DFT results

Q: What does HSE06 ΔSCF give for an In atom (bonded to 5 O at 2.04 to 2.23 Å; 6.5 Å into the amorphous InGaZnO4 from the interface) in a stack of amorphous Al2O3 on amorphous InGaZnO4 (remark: atoms' shifts narrowly missed their lab check; one small model of the interface)?
A: The In 3d core-electron binding energy shift (ΔCEBE), with the a-InGaZnO4 interior average set to zero is 0.29 eV.

Q: What does rev-vdW-DF2 give for cyclo[C(CHC)CCHCHCCH(O)] adsorbed on Ru(10-15)?
A: The net Bader charge of the adsorbate is -1.77 e, the adsorption-induced work function shift Δφ for a surface area of 1.35 nm² per adsorbate is -0.22 eV and the highest harmonic vibrational frequency of the adsorbate is 3034 1/cm.

Task: estimate the CCSD(T)//ωB97X-D3(BJ) result for the gas-phase dissociative electron attachment e⁻ + SiH3(dmae) → SiH3 + dmae⁻ (dmae: 2-dimethylaminoethoxo) (remark: not checked against measurements).
Answer: thermodynamic threshold energy at 0 K 2.95 eV

Q: What does transition-state theory on HSE06-D3(BJ)//r2SCAN+rVV10 give for the reaction O-H* + MoO2Cl2 → O-MoO2Cl* + HCl at a full inhibitor layer of aniline (bound by aniline + OH* → C6H6N* + H2O; 2.7 per nm²), less one molecule per cell, on amorphous TiO2 surface with an OH density of 4.1 nm⁻² (1.46 nm² surface unit cell, gas-phase pressure of 10 Pa) (remark: not checked against measurements; one patch of a glass that a learned potential made; with estimated vibrations)?
A: The log10 of the net rate per site in s⁻¹ at 250 °C, ignoring competing reactions is 4.0, the log10 of the net rate per site in s⁻¹ at 400 °C, ignoring competing reactions is 3.9 and the log10 of the net rate per site in s⁻¹ at 550 °C, ignoring competing reactions is 3.2.

Q: What does rev-vdW-DF2 give for the band of the bend of OH bonded to Ta (the 2nd highest in wavenumber of 3 such; 2 modes per cell) on a-Ta2O5 (4.7 OH/nm²) (1.3 nm² surface cell) (remark: not checked against measurements; one small patch, and a learned potential made the glass)?
A: The infrared intensity per cell for polarization perpendicular to the surface is 96 km/mol.

Task: estimate the r²SCAN result for a Zn atom (bonded to 4 O at 1.93 to 2.04 Å) (the higher in coupling of 2 such) in amorphous oxide of In and Zn in the atomic ratio 1:3 (quenched, defect-free, sample ID 4) (remark: such values missed their lab check; a learned potential made the glass).
Answer: nuclear quadrupole coupling constant C_Q of ⁶⁷Zn 22.4 MHz and electric field gradient asymmetry parameter 0.77

Q: What does HSE06 on r2SCAN+rVV10 geometries give for orthorhombic antipolar Hf0.5Zr0.5O2 (space group No. 61, Pbca) containing samarium on 12.5% of its cation sites and charge-balancing oxygen vacancies on 3.12% of its O sites (fully relaxed, single Hf14Zr14Sm4O62 SQS) (remark: not checked against measurements; the polar phase is strongly distorted)?
A: The relative energy (polar Pca2_1 phase = 0) is 0.5 meV per formula unit.

Q: What does r²SCAN give for an interstitial O2 molecule in a-InZnO with In:Zn = 1:2 (charge 0, as a triplet O2 molecule, with O bonded to In at 2.52 Å, In at 2.55 Å, and O bonded to Zn at 2.49 Å) (remark: a learned potential made the glass)?
A: The d(O–O) is 1.222 Å, the wavenumber of the highest harmonic normal mode of the defect in a frozen host is 1413 1/cm and the average net Bader charge on that O is -0.13 e.

Task: estimate the ωB97M-V//ωB97X-D3(BJ) result for the gas-phase dissociation TiCl4(NMe3)⁺ (in loosely held pieces) → TiCl3(NMe3) + Cl⁺ (remark: not checked against measurements).
Answer: dissociation energy D_0 7.61 eV

Task: estimate the r2SCAN+rVV10 result for the band of the O-H stretch of hydrogen-bonded OH bonded to In and Si (one mode per cell) at the reacting site after the step O-H* + InMe3 → O-InMe2* + CH4 on α-cristobalite SiO2(101) with 4.9 single silanols per nm² (1.6 nm² cell) (remark: such values missed their lab check in r2SCAN+rVV10; the product may have lower forms).
Answer: harmonic frequency 3585 1/cm and harmonic wavenumber after deuteration (H → D) 2611 1/cm

Task: estimate the r2SCAN+rVV10 result for SiH2(NHtBu)2 adsorbed on bare monoclinic HfO2(-111) (adsorbed as the whole molecule, 0.76 per square nanometre) (remark: at best metastable, as a reacted form is lower in r2SCAN+rVV10).
Answer: net Bader charge of the adsorbate 0.22 e and adsorption-induced vacuum level shift -0.75 eV

Task: estimate the rev-vdW-DF2 result for Ti(NH3)Cl* → Ti(NH2)Cl* + H* on N/Ti-terminated TiN(100).
Answer: transition-state N–H bond length for the bond being broken 1.35 Å, magnitude of the imaginary vibrational wavenumber at the saddle point, slab kept rigid 1375 1/cm, net Bader charge of the adsorbate at the transition state 0.22 e and ZPE correction to E_a,fwd -0.13 eV